Computed values

surface of monoclinic P21/c Hf₀.₅Zr₀.₅O₂ cut parallel to the (-111) plane, with water at a chemical potential of -1.0 eV from a free molecule's energy at 0 K, lowest termination found; r2SCAN+rVV10 (remark: not checked against measurements); water coverage: 6.8 H2O per nm²
(001) surface of Pca2_1 HfO₂, polar axis c, with water at a chemical potential of -1.5 eV from a free molecule's energy at 0 K, lowest termination found, mean of both sides, with H⁺ taken off on the polarization's positive face and H⁺ added on its negative one; r2SCAN+rVV10 (remark: not checked against measurements); water coverage: 7.6 H2O per nm²
(001) surface of θ (C2/m) Al2O3, with water at a chemical potential of -1.5 eV from a free molecule's energy at 0 K, lowest termination found; r2SCAN+rVV10 (remark: not checked against measurements); water coverage: 5.9 H2O per nm²
(011) surface of antipolar orthorhombic (Pbca) ZrO2, long axis a, with water at a chemical potential of -1.0 eV from a free molecule's energy at 0 K, lowest termination found; r2SCAN+rVV10 (remark: not checked against measurements); water coverage: 8.1 H2O per nm²
(210) surface of rock salt (Fm-3m) MgO, with water at a chemical potential of -1.5 eV from a free molecule's energy at 0 K, lowest termination found; r2SCAN+rVV10 (remark: not checked against measurements); water coverage: 5.1 H2O per nm²
the (100) surface of cubic (fluorite, Fm-3m) CeO2, with water at a chemical potential of -1.5 eV from a free molecule's energy at 0 K, lowest termination found; r2SCAN+rVV10 (remark: not checked against measurements); water coverage: 6.8 H2O per nm²
(10-10) surface of wurtzite (P63mc) AlN, with water at a chemical potential of -1.5 eV from a free molecule's energy at 0 K, lowest termination found; r2SCAN+rVV10 (remark: not checked against measurements); water coverage: 13.0 H2O per nm²